Calculated properties

[r²SCAN] monoclinic Bi2OF4 (C2/c, #15): hole mass along the b-axis = 1.5 m_0, hole effective mass at 3 degrees from the crystallographic c direction = 5.5 m_0, mh* (3° from a*) = 23 m_0
[r²SCAN] LaYO3 (Imma): dE_g/dP = 34.2 meV/GPa, calculated volumetric deformation potential of the energy gap = -4.52 eV, calculated change in the smallest direct energy gap per unit volumetric strain = -4.52 eV, bulk modulus B = 132 GPa
[r²SCAN] monoclinic Ni2Al9 (P2_1/c, #14): single-crystal elastic constant C44 = 65.6 GPa, single-crystal elastic constant C55 = 43.3 GPa, single-crystal elastic constant C66 = 61.3 GPa, single-crystal elastic constant C15 = -8.1 GPa, single-crystal elastic constant C25 = -3.8 GPa, single-crystal elastic constant C35 = 9.0 GPa
[r²SCAN+rVV10 shifted to the HSE06 gap] monoclinic C4H5DyN2O7S (P2_1/c, #14) (remark: 4f levels left out): direct optical absorption onset E_onset at 1 μm⁻¹ = 4.93 eV, calculated blueshift of the absorption onset from the bandgap = 0.11 eV, direct optical absorption onset E_onset at 10 μm⁻¹ = 4.98 eV, linear absorption coefficient (direct transitions, 589 nm) = 0.00 per μm, theoretical maximum power conversion efficiency of a 0.5 μm thick solar cell from direct absorption = 0.0 %